Task: estimate the HSE06 hybrid DFT result for InAl₄AsSb₄ (R3m) (-0.75% [11-20] uniaxial strain).
Answer: calculated E_g 0.51 eV

Q: What does PET-OMat-S+D3(BJ) (machine-learned potential) give for Cu₂CdTiS₂Se₂ (Fmm2)?
A: The Voigt–Reuss–Hill shear modulus is 14.91 GPa, the Hill Young's modulus E_H is 41.91 GPa, the ν_H is 0.405, the aggregate compressional wave velocity V_P is 4.335 km/s, the aggregate shear-wave velocity V_S is 1.729 km/s and the elastic Debye temperature θ_D is 210.7 K.

Task: estimate the PET-OMAD-S (machine-learned potential) result for CaAg₅ (F-43m).
Answer: Voigt–Reuss–Hill shear modulus 28.71 GPa, Hill Young's modulus E_H 76.89 GPa, C11 108.1 GPa, C12 65.44 GPa, C44 35.00 GPa and frequency of the highest optical mode at Γ in the computed cell 248.9 cm⁻¹

Q: What does AM05 give for BaIn₂Ga₂ (I4/mmm) (remark: without LO-TO splitting)?
A: The ω_max(Γ) is 215 cm⁻¹.